First-principles data

Calculations on substitutional Sr on the Al site in normal spinel Al2MgO4 (with the pure elements as reservoirs) with r2SCAN with HSE06 band edges (remark: not converged with the cell's size; not checked against measurements) yield a defect formation energy with EF halfway between the VBM and CBM of 4.64 eV and an equilibrium charge state for a mid-gap Fermi level of -1 e.
With HSE06, we obtain for substitutional Be on the B site in h-BN (at the measured lattice, charge 0, spin 1/2, about C2v symmetry, nucleus: N with 3 B at 1.44 to 1.47 Å, 4.45 Å from the atom with the most spin) a nitrogen-14 hyperfine interaction tensor eigenvalue closest to zero of -0.59 MHz, an intermediate-magnitude principal value of the ¹⁴N hyperfine tensor of -0.72 MHz, a largest-magnitude principal value of the ¹⁴N hyperfine tensor of 9.25 MHz and a core-polarization correction to the ¹⁴N Fermi-contact hyperfine coupling of -3.37 MHz.
Calculations on substitutional F on the O site neighboring substitutional Sc on the Hf site in monoclinic HfO2 (P21/c) (charge +1, spin 1/2, on the O site with 3 Hf at a mean 2.08 Å, about C1 symmetry, nucleus: O with 3 Hf at 2.05 to 2.12 Å, 2.72 Å from the atom with the most spin) with HSE06 yield a p-projected spin magnetization within the atom's PAW sphere of 0.034 electrons.
With r2SCAN-D4/SMD//B3LYP-D4, we obtain for the Si–Si cleavage step in silicon wet etching by aqueous OH⁻ with N(CH3)4⁺ (cluster model SiHF2-SiH3) (3 further explicit waters, etchant at 1 mol/L, its parts already together, associative path) (remark: this method missed its lab check; the change with temperature is unreliable) a log10(k_Eyring/s⁻¹) per bond at 80 °C with 1 mol/L pre-associated etchant of 5.0.
With PBEsol (partly with r2SCAN force constants) + T-matrix and Boltzmann transport, we obtain for the Au interstitial in zinc-blende Ge0.5Si0.5 (F-43m) (ordered model, charge +1, no free-carrier scattering, 1e20 defects/cm³) (remark: the same calculation in r2SCAN missed its lab check on dopants that give free carriers; the real, disordered material conducts heat much less well; rough, as an atom is too loosely held to be harmonic) an average defect scattering rate of 0.5 THz phonons from the force-constant difference alone of 0.013 ns⁻¹, an average defect scattering rate of 1 THz phonons from the force-constant difference alone of 0.25 ns⁻¹, an average defect scattering rate of 1.5 THz phonons from the force-constant difference alone of 2.2 ns⁻¹, an average defect scattering rate of 2 THz phonons from the force-constant difference alone of 74 ns⁻¹, an average defect scattering rate of 3 THz phonons from the force-constant difference alone of 86 ns⁻¹ and an average defect scattering rate of 4 THz phonons from the force-constant difference alone of 95 ns⁻¹.
Calculations on substitutional vanadium on the Ge site in rutile GeO2 (net spin 0 μB at charge +1 and 1 μB at charge 0) with HSE06 (remark: such energies were too low in their lab check) yield a vertical transition energy for radiative electron capture, initial charge state +1 of 1.99 eV and an E_abs for hole photoemission to the valence band from q = +1 (vertical) of 1.78 eV.
Calculations on Ga2O3 (R-3c) (corundum-type structure, in shear on (0001) along [-1100], other stresses relaxed) with PBEsol (remark: the same calculation in r2SCAN missed its lab check; in r2SCAN an instability sets in before the peak) yield a theoretical shear strength at the first true-stress peak of 12.7 GPa.
With r2SCAN with a full core hole, we obtain for an O atom (neighbours Zn at 1.97 Å (which has 4 O), In at 2.05 Å (6 O), In at 2.15 Å (5 O), Zn at 2.30 Å (5 O)) in amorphous indium zinc oxide with an atomic In:Zn ratio of 2:1 (defect-free, quenched sample 1, 1 eV broadening, energy scale calibrated to ZnO's measured peak) (remark: such values missed their lab check; a learned potential made the glass) a rising-edge energy at 0.25 Mb in the O K-edge absorption spectrum of 531.62 eV, an intensity-weighted mean energy of the O K-edge absorption (528–548 eV) of 538.21 eV, a position of the 1st of 3 absorption peaks at the O K edge of 533.6 eV, an O K-edge NEXAFS peak energy (2nd peak out of 3) of 537.2 eV and an O K-edge photoabsorption peak location (no. 3 of 3) of 539.4 eV.
Calculations on the m-ZrO2(-111)-supported Mo_2 cluster (bare support) (lowest flat-lying form) with r2SCAN+rVV10 yield a minimum Mo–Mo distance within the cluster of 2.03 Å, a shortest bond length to surface O of 2.11 Å, a Σq_Bader over the cluster atoms of 0.47 e, a cluster-projected net spin moment, Hirshfeld scheme of 0.0 Bohr magnetons and an adhesion energy from a single-point free-cluster reference at the supported geometry (positive if bound) of 2.78 eV.
Calculations on substitutional Li on the Zn site neighboring substitutional Mg on the Zn site in ZnGaInO4 (P2/m) (Ga and Zn ordered in rows, charge 0, spin 1/2, about C1 symmetry, nucleus: O with 2 Ga at 1.86 to 2.11 Å and 2 Zn at 2.03 to 2.04 Å, 2.65 Å from the atom with the most spin) with PBEsol on HSE06 geometries yield an isotropic ¹⁷O hyperfine constant A_iso of 0.01 MHz, a uniaxial hyperfine constant b of the oxygen-17 nucleus (A∥ = a + 2b) of -11.0 MHz, a CQ(¹⁷O) of -2.53 MHz and a Voronoi spin population of the atom of 0.064 electrons.
With rev-vdW-DF2, we obtain for an ordered monolayer of the carboxylic acid C12H22O2 (R-COOH → RCOO* + ½ H2, R = undec-10-enyl) on pristine (110) face of NiAl (3.46 molecules per nm², 2 per cell) (remark: not checked against measurements) an energy of reaction per attached molecule starting from the unfunctionalised substrate and the gas (negative if downhill) of -2.28 eV, an areal reaction energy ΔE/A (uncoated surface and gas as reference, ΔE < 0 favorable) of -7.9 eV/nm² and a bare-surface work function Φ0 of 4.89 eV.
Calculations on the surface step with line direction [0001] on the (10-10) plane of Co (P63/mmc) (unreconstructed, terrace ending in a close pair of planes, one layer high, from the vicinal (6-1-50) surface with terraces 13.5 Å wide, lowest-energy edge termination in PBEsol, whose least coordinated atom is Co with 7 neighbours) with LDA on rescaled PBEsol geometries (remark: such dipoles came out smaller than the few measured ones) yield a step dipole moment per repeat unit (positive when it reduces the work function) of 0.180 D.